1. tetragonal Ca2Y (I4/mmm, #139): PBEsol bulk modulus 23 GPa
2. MnFe2Rh3 (P-3m1): r²SCAN calculated density 9.61 g/cc, E_compound − E_competing phases -6 meV/atom, cohesive energy (E_coh) 5.15 eV/atom, total DOS at the Fermi energy 0.16 per eV per atom